cubic Hf₃N₄; r2SCAN meta-GGA; lattice constant a 6.685 Å [measured: a = 6.701 Å (Th3P4 type)]
AlN (F4̄3m, cubic), S_N defect, 1 out of 27; r2SCAN meta-GGA (remark: doubtful: it includes the strain energy of another functional's geometry); substitution energy 3.92 eV
Zn₅S₄Se (R3m, rhombohedral), Li_Zn defect (site 2 of 5), doped with 20% lithium; rVV10 (remark: doubtful); net spin moment of the cell 0.137 μB; largest spin moment on one atom 0.076 μB
FeSi-type CrSi(001), film thickness 11.4 Å; GGA-PBE (remark: doubtful); density of states within about 0.2 eV of the Fermi level 1.022 states/eV per atom